| formula | symmetry | theory | result |
|---|---|---|---|
| Sr6TaSe8 (strontium tantalum selenide) | Fm-3m | DFT (PBEsol) | enthalpy of formation -1.7 eV/atom |
| SnNS3 | R-3 | r2SCAN+rVV10 | a-axis lattice constant 5.657 angstrom; unit cell dimension c 21.63 angstrom; density 3.805 g/cm3; average nearest-neighbor distance ⟨dNN⟩ 1.898 angstrom |